DFT results

When hydrogen hopping between interstitial positions in monoclinic hafnium oxide (-1 charge state) is calculated with DFT-r2SCAN (remark: The r2SCAN search in the smaller supercell gave a path whose top lies 0.5 eV above this path's highest saddle in that same cell), the migration barrier within the (1 0 0) plane is 1.63 eV and the upper-bound migration barrier for 3D percolation is 2.07 eV.
We ran DFT-r2SCAN on diffusion of the Sc_Ge-V_Ge complex in rutile germanium dioxide (-5 charge state) (remark: The guest and the vacancy have formal charges of one sign, so they may repel, and be kept together only by the definition) and found that its migration energy barrier along the [0 0 1] direction is 2.77 eV, its highest solute-jump saddle-point energy E_sp is 2.77 eV, its upper limit of the migration energy within the (1 1 0) plane is 2.83 eV and its upper-bound migration barrier for 3D percolation is 3.18 eV.
When W migration by the interstitial mechanism in In2O3 (bixbyite, charge +4) is calculated with RPA+ on r2SCAN's orbitals (remark: In r2SCAN a form with the displaced host atom further from the guest, or the host further rearranged, lies up to 1.2 eV below the lowest compact form; If the spin changes on the way, to 2 unpaired electrons, the barrier in r2SCAN could be as low as 1.58 eV; If the spin changes on the way, to 2 unpaired electrons, the barrier in HSE06 could be as low as 1.50 eV; this method missed its lab check), the E_mig for diffusion in three dimensions is 1.95 eV.
We ran DFT-r2SCAN on molybdenum hopping between interstitial positions in wurtzite gallium nitride (+2 charge state, unpaired electrons: 2) (remark: this method missed its lab check) and found that its migration energy within the (0 0 1) plane is 1.31 eV.
We ran DFT-r2SCAN on carbon hopping between interstitial positions in zircon-type hafnium silicate (+4 charge state) and found that its migration energy barrier along the [0 0 1] direction is 2.10 eV and its upper-bound migration barrier for 3D percolation is 2.79 eV.
We ran DFT-HSE06 on diffusion of the In_Zn-V_Zn complex in wurtzite zinc oxide (-1 charge state) and found that its migration barrier within the (0 0 1) plane is 1.22 eV and its highest solute-jump saddle-point energy E_sp is 0.75 eV.
We ran RPA+ on r2SCAN's orbitals on boron hopping between interstitial positions in 4H-silicon carbide (+1 charge state) (remark: this method missed its lab check) and found that its migration energy within the (0 0 1) plane is 0.88 eV.
When oxygen vacancy hopping in Ba7SrTi8O24 (barium strontium titanium oxide) [I4mm, no. 107] (ion charge: -2, path: the easiest) is calculated with r2SCAN on a learned potential's paths, the activation barrier for hopping is 0.67 eV.
We ran CCSD(T) embedded in RPA+ on Al migration by the interstitial mechanism in La2O3 (hexagonal, charge +1) (remark: The lowest form's or the saddle's largest moves, in the smaller cell and then in HSE06, add up to over 0.8 Å, so HSE06's value is less sure; this method missed its lab check) and found that its migration energy within the (0 0 1) plane is 1.16 eV.
We ran RPA+ on HSE06's orbitals on tin hopping between interstitial positions in zinc-blende gallium arsenide (+2 charge state) and found that its E_mig for diffusion in three dimensions is 1.20 eV.
When ruthenium hopping between interstitial positions in orthorhombic yttrium fluoride (+1 charge state, unpaired electrons: 1) is calculated with DFT-HSE06, the migration energy barrier along the [0 1 0] direction is 1.54 eV.
When germanium hopping between interstitial positions in orthorhombic disilicon dinitride oxide (+2 charge state) is calculated with DFT-HSE06, the migration energy barrier along the [0 0 1] direction is 0.70 eV.
When Ti migration by the interstitial mechanism in ZnSe (zinc-blende, charge +1, unpaired electrons: 3) is calculated with RPA+ on r2SCAN's orbitals (remark: The search reached its limit of time before it had tried every likely hop, so a lower path is likelier than usual; If the spin changes on the way, to 1 unpaired electrons, the barrier in r2SCAN could be as low as 1.28 eV; this method missed its lab check), the E_mig for diffusion in three dimensions is 1.47 eV.
When Ge migration by the vacancy mechanism in ZrO2 (monoclinic, on Zr's site, paired with a vacancy of Zr, charge -4) is calculated with DFT-HSE06 (remark: this method missed its lab check), the diffusion barrier along [0 0 1] is 2.72 eV.
We ran CCSD(T) embedded in RPA+ on phosphorus hopping between interstitial positions in zinc-blende ZnS (-1 charge state) (remark: this method missed its lab check) and found that its E_mig for diffusion in three dimensions is 0.85 eV.
When Cd migration by the interstitial mechanism in HgCd7Te8 [F-43m] (charge: 2, path: the easiest) is calculated with r2SCAN+rVV10 on a learned potential's paths, the activation barrier for hopping is 0.72 eV.